Compound & Symmetry & Method & Result \\
\hline
Zn2FeTa2O8 & C2/c & r2SCAN+U & elastic constant (C11) 197 GPa; elastic constant (C12) 114 GPa; elastic constant (C13) 81.5 GPa; elastic constant (C22) 252 GPa; elastic constant (C23) 125 GPa; elastic constant (C33) 248 GPa \\
CdMn5Br12 & C2/m & HSE & calculated band gap 4.14 eV \\